Computed values

When the point defect Mn_{Zr} in ordered Hf0.5Zr0.5O2 (space group P21) (ordered phase of the alloy) is calculated with HSE06, the distance from the Mn atom to its nearest neighbour, O (charge 0) is 1.87 Å, the displacement of the Mn atom from the lattice site (charge 0) is 0.33 Å, the distance from the Mn atom to its nearest neighbour, O (charge -1) is 1.91 Å, the displacement of the Mn atom from the lattice site (charge -1) is 0.25 Å, the distance from the Mn atom to its nearest neighbour, O (charge -2) is 2.07 Å and the displacement of the Mn atom from the lattice site (charge -2) is 0.11 Å.
When the point defect Mn_{i} in rutile germanium dioxide (space group P42/mnm) is calculated with DD-RSH-CAM, the distance from the Mn atom to its nearest neighbour, O (charge +5) is 1.78 Å, the distance from the Mn atom to its nearest neighbour, O (charge +4) is 1.78 Å, the distance from the Mn atom to its nearest neighbour, O (charge +3) is 1.78 Å, the distance from the Mn atom to its nearest neighbour, O (charge +2) is 1.91 Å and the distance from the Mn atom to its nearest neighbour, O (charge +1) is 1.87 Å.